Computed values

LDA run on R-type (parallel) bilayer GaS sliding from the AbbA BccB state to the AbbA CaaC state, under 8 GPa of vertical compressive stress, atomic planes lettered upward, capitals mark anions (remark: not checked against measurements) finished: monolayer 2D elastic constant C11 = 94.0 N/m, monolayer 2D elastic constant C12 = 22.5 N/m
r2SCAN run on HfZrO4 (Pc), Ti on Hf's site next to Y on Zr's site, polar orthorhombic phase, Hf and Zr in alternate (001) planes, charge -1, atom: O with 1 Ti at 1.87 Å, 1 Zr at 2.14 Å and 1 Y at 2.18 Å, 1.9 Å from the defect finished: ground-state Bader charge of O = -1.25 e, Bader charge difference Δq of O (defective minus pristine crystal) = 0.07 e
RPBE//r²SCAN+rVV10 run on otherwise clean GaP(110), reaction AsH2C(CH3)3(g) + Cl* → AsHC(CH3)3* + HCl(g) (exchange with a surface group; the molecule's H atom bonds to the surface group's Cl atom, and the rest of the molecule stays on the surface) at a surface Ga atom, a neighbouring P bears H, 1.25 nm² cell (remark: not checked against measurements) finished: reactant adsorption energy (negative if bound) = -0.20 eV, reaction energy from separated reactants to separated products = 1.06 eV
rev-vdW-DF2 on r²SCAN+rVV10 geometries run on single Cd atom on free-standing graphene with a six-atom vacancy (one ring removed) whose 6 edge atoms are each terminated by one F (remark: the same calculation in r2SCAN+rVV10 missed its lab check; a lower state that displaces an atom of the sheet isn't counted; a site away from the opening is lower) finished: E_ads at the most favorable site, referenced to the isolated atom, positive for binding = 0.09 eV, energy at the most stable site relative to an adatom on the pristine sheet = 0.05 eV
r²SCAN on HSE06 geometries run on m-ZrO2, pair made of substitutional chlorine on the oxygen site and substitutional nitrogen on the oxygen site (ClO–NO), charge -1, spin 1/2, on the O site with 4 Zr at a mean 2.21 Å and the O site with 3 Zr at a mean 2.09 Å, about C1 symmetry, nucleus: Zr with 6 O at 2.10 to 2.28 Å and 1 Cl at 2.42 Å, with the most spin (remark: hardly checked against measurements for such a metal; the orbital term is left out, and may be large; the isotropic part lacks core polarization; in a test radical the isotropic part was over 25% off the all-electron value) finished: axial hyperfine parameter b of ⁹¹Zr (defined by A∥ = a + 2b) = -8.22 MHz
optB88-vdW on rev-vdW-DF2 geometries run on bare Ta(110), ordered monolayer of the sulfonic acid C8H18O3S (R-SO3H → RSO3* + ½ H2, R = octyl), 3.72 molecules per nm², 2 per cell (remark: this kind of calculation missed its lab check; such changes were mostly too negative; noisy by about 0.05 eV; its size may be too small, as electrons may leak into the layer) finished: work function change upon coating = -3.25 eV
PBEsol + Kubo-Greenwood run on amorphous phase of Ru54Ta36C10, liquid-quenched, without atomic vibrations (remark: the same calculation in r2SCAN missed its lab check on glasses; a learned potential made the glass) finished: ρ(T → 0) = 141 μΩ-cm
RPBE run on Zn_6 on clean NiAl(110), unreacted with the surface (remark: the same calculation in r2SCAN+rVV10 missed its lab check; a larger cell may hold a lower, longer shape) finished: E(heaped or upright) − E(flat-lying) = -0.06 eV
ωB97M-V//r²SCAN+rVV10 with a CCSD(T) cluster correction run on a-SiO2 with 4.1 OH/nm², etch step (*O)2SiF2 + HF(g) + NH3(g) → (*O)SiF3 + *OH + NH3(g) (HF breaking the Si-O back bond, with NH3 as the proton's relay), initial bond lengths at one Si site: Si–F 1.58 and 1.58 Å, Si–O 1.59 and 1.61 Å, cell area 1.45 nm² (remark: not checked against measurements; one patch of a glass that a learned potential made; one site of one small amorphous model; the reference surface relaxed to a lower form; the surface is metastable, as it has a lower form) finished: reaction energy from the separated reactants to the separated products = -0.26 eV
LDA run on antipolar orthorhombic Hf0.5Zr0.5O2 (space group Pbca) in which aluminum substitutes for 6.25% of the cations and fluorine for 3.12% of the anions, stress-free, Hf15Zr15Al2O62F2 SQS supercell, one configuration (remark: not checked against measurements) finished: theoretical band gap (counting any defect levels) = 3.84 eV
rev-vdW-DF2 run on parallel bilayer of GaSe-type AlSe in AbbA BccB stacking, stacking listed bottom to top, anions in uppercase (remark: not checked against measurements) finished: electrostatic potential of the top vacuum region relative to the bottom one = -1.6 mV, wavenumber of the rigid-layer shear mode = 15.0 cm^-1, ω_LBM (rigid layers) = 29.9 cm^-1, V_top − V_bottom (mean electrostatic potential at each layer's atoms) = -2.9 mV
r²SCAN+rVV10 run on InGaZnO4 glass, reaction In-O + NH3 → In-NH2 + H-O of one molecule with one In-O bond, at one 2.12 Å bond picked for a low transition state, with the attacked In bonded to 6 O, and the leaving O to 1 Zn and 2 In at angles of 116° and 138° to the bond, at the transition state (remark: a learned potential made the glass; other bonds change too) finished: partial-Hessian imaginary frequency (remaining host atoms fixed) = 36 cm^-1, In–O distance for the scissile bond (attacked to departing atom) = 3.13 Å, In–N distance (attacked atom to the molecule's N) = 2.11 Å, distance between the N of the molecule and the transferred H = 1.48 Å, distance d(O–H) between the leaving and transferred atoms = 1.05 Å
RPBE on rescaled r²SCAN geometries run on tetragonal Os2Al3 (I4/mmm), free-standing [110] nanowire (d = 0.77 nm), 15 atoms per unit cell, composition Al9Os6 finished: density of states at the Fermi level = 0.743 states/(eV atom)
r²SCAN+rVV10 run on GaN(10-10) with each surface Ga terminated by one F and each surface N by one H, etch step *GaF + *NH + HF(g) + HF(g) → *GaF-F + *NH-H + HF(g) (HF splitting its H-F bond over GaF and NH, with a second HF as the proton's relay), 0.99 nm² surface cell finished: ΔE_ZPE (coadsorption of both molecules, before reaction) = 0.16 eV, zero-point correction ΔE_ZPE to the energy of reaction from isolated reactants to isolated products = 0.11 eV
PBEsol run on diffusion of the pair of substitutional Cu and a vacancy on Si sites along the (011) twin boundary in MnP-type NiSi (remark: not checked against measurements) finished: barrier height for diffusive migration along [01-1] = 1.39 eV
r²SCAN molecular dynamics run on cubic MgO (Fm-3m), O primary knock-on atom (PKA), PKA coordinated by 6 Mg, 184-atom supercell, 0 K, recoil direction [0.63 1 -0.58], 40° from the direction to a bonded neighbor, impact parameter 0.9 Å with the Mg atom 3.5 Å ahead (remark: this method missed its lab check in oxides) finished: threshold displacement energy for any permanent damage = 77.5 eV, E_d (Frenkel defect, not necessarily of the primary knock-on atom) = 77.5 eV